Simulation summary

Formula	Symmetry	Method	Bulk modulus [GPa]
Na3Zn2O4	Pnnm	r2SCAN+rVV10	72
ordered Zr<sub>0.8</sub>Ti<sub>0.2</sub>N	I4/m	r2SCAN	263
BaZn2V2O8	P-3	r2SCAN+U	72
ordered YSe<sub>0.5</sub>S<sub>0.5</sub>	R3m	r2SCAN	89
SmI<sub>3</sub>O<sub>9</sub>	P2<sub>1</sub>/c	r2SCAN	33
RhBa<sub>4</sub>	Cmmm	r2SCAN+rVV10	11
Pd<sub>4</sub>Ca<sub>2</sub>As<sub>3</sub>	I-4m2	PBEsol	100
W<sub>3</sub>NbTa<sub>6</sub>	P2<sub>1</sub>/m	r2SCAN	228